[r2SCAN meta-GGA] CaLaMgTaO6 (space group Pc), (11-3) surface: specific surface energy = 1.41 J/m²
[r²SCAN, from the optical spectrum] hexagonal TbCu2Al3 (space group P6/mmm, No. 191): plasma frequency of the Drude term = 4.50 eV
[r2SCAN meta-GGA] huntite-type YGa3(BO3)4: net magnetization = 0.00 μB per atom
[r2SCAN meta-GGA] NbNi2B2 (space group I4/mmm): computed Eg = 0.00 eV